Simulation summary

CCHCHCCHC(ads) → CCHCHC(ads) + CHC(ads) on O-covered Ru(0001), initial O coverage 9.8 atoms nm⁻², slab cell with a surface area of 1.02 nm² | optB88-vdW//rev-vdW-DF2 (remark: the same calculation in rev-vdW-DF2 missed its lab check on clean surfaces' barriers; the layer rearranges into a higher form than its reference, and a lower one may exist; the barrier may be too low, as DFT didn't follow the whole path) | energy barrier for the surface reaction from the adsorbed initial state 1.59 eV | reverse reaction barrier with respect to separately adsorbed products 1.08 eV | TS energy shift, covered minus clean surface, gas-referenced 2.70 eV
surface reaction BHOH_ads → BOH_ads + H_ads on single-crystal Mo(110) | rev-vdW-DF2 (remark: this method missed its lab check) | energy barrier for the surface reaction from the adsorbed initial state 0.13 eV